Simulation summary

With r²SCAN, we obtain for the (101) face of Pb2PtO6 (Pnnm) a surface energy γ of 0.7 J/m².